Crystal; Functional; Remark; Log10 of the tunnelling current at breakdown [A/cm²]
AlGaAs2 with a thickness of 1 µm and a doping concentration of 1 × 10¹⁵ cm⁻³; band-to-band tunnelling in the simulated diode, from HSE06-matched PBE bands; an upper limit; -20
20 µm of 2H-BP, doped to 4e15 cm⁻³; VASP (PBE); an upper limit; -20
Ga2AsP with a thickness of 1 µm and a doping concentration of 1 × 10¹⁵ cm⁻³; band-to-band tunnelling in the simulated diode, from HSE06-matched PBE bands; an upper limit; -20
10 µm of 2H-C, doped to 5e16 cm⁻³; VASP (PBE); an upper limit; -20